{"formula": "Fe2Co3NiGaSi", "sg": "Pmn21", "xc": "DFT (r2SCAN)", "volume per atom [A^3/atom]": 11.3}
{"formula": "CuInMo₃O₈", "sg": "No. 186", "xc": "hybrid DFT (HSE06)", "computed smallest direct gap [eV]": 1.82, "computed band gap with SOC [eV]": 1.77}